{"formula": "m-ZrO2", "case": "Nb_{Zr}-H_{i} pair, charge -1, spin 1/2, about C1 symmetry, nucleus: O with 3 Zr at 2.15 to 2.20 Å, 1 H at 2.26 Å and 1 Nb at 2.26 Å, 2.26 Å from the atom with the most spin", "xc": "HSE", "¹⁷O principal hyperfine coupling constant (smallest in magnitude) [MHz]": -1.90, "oxygen-17 hyperfine interaction tensor eigenvalue with the middle absolute value [MHz]": 3.20, "principal component of A(¹⁷O) with the largest absolute value [MHz]": 5.71, "A_iso^core(¹⁷O) [MHz]": -0.01}
{"formula": "baddeleyite-type HfO2", "case": "Sn_{Hf}-O_{i} pair, charge +1, spin 1/2, about C1 symmetry, nucleus: O with 1 Sn at 2.03 Å, 2 Hf at 2.08 to 2.13 Å and 1 O at 2.32 Å, 2.32 Å from the atom with the most spin", "xc": "HSE", "¹⁷O principal hyperfine coupling constant (smallest in magnitude) [MHz]": -2.01, "oxygen-17 hyperfine interaction tensor eigenvalue with the middle absolute value [MHz]": -2.36, "principal component of A(¹⁷O) with the largest absolute value [MHz]": -38.8, "A_iso^core(¹⁷O) [MHz]": 10.0}
{"formula": "ordered Hf0.5Zr0.5O2", "sg": "Pc, #7", "case": "Al_{Hf}-Ta_{Hf} pair, polar orthorhombic phase, Hf and Zr in alternate (001) planes, charge -1, spin 1/2, about C1 symmetry, nucleus: O with 1 Ta at 2.11 Å, 2 Zr at 2.13 to 2.27 Å and 1 Hf at 2.27 Å, 2.11 Å from the atom with the most spin", "xc": "HSE", "¹⁷O principal hyperfine coupling constant (smallest in magnitude) [MHz]": 4.50, "oxygen-17 hyperfine interaction tensor eigenvalue with the middle absolute value [MHz]": 5.42, "principal component of A(¹⁷O) with the largest absolute value [MHz]": -5.48, "A_iso^core(¹⁷O) [MHz]": 1.19}
{"formula": "α-Al2O3", "sg": "R-3c", "case": "Ge on Al's site next to Y on Al's site, charge 0, spin 1/2, about C3 symmetry, nucleus: O with 4 Al at 1.83 to 1.99 Å, 4.19 Å from the atom with the most spin, mean of 3 alike", "xc": "HSE", "remark": "this charge is never the stable one", "¹⁷O principal hyperfine coupling constant (smallest in magnitude) [MHz]": -4.61, "oxygen-17 hyperfine interaction tensor eigenvalue with the middle absolute value [MHz]": -4.67, "principal component of A(¹⁷O) with the largest absolute value [MHz]": -6.89, "A_iso^core(¹⁷O) [MHz]": 0.43}
{"formula": "MgO", "sg": "Fm-3m", "case": "Li on Mg's site next to N on O's site, charge 0, spin 1, about C2v symmetry, nucleus: O with 6 Mg at 2.09 to 2.11 Å, 3.01 Å from the atom with the most spin, mean of 2 alike", "xc": "HSE", "¹⁷O principal hyperfine coupling constant (smallest in magnitude) [MHz]": 1.03, "oxygen-17 hyperfine interaction tensor eigenvalue with the middle absolute value [MHz]": 1.45, "principal component of A(¹⁷O) with the largest absolute value [MHz]": 1.48, "A_iso^core(¹⁷O) [MHz]": -0.17}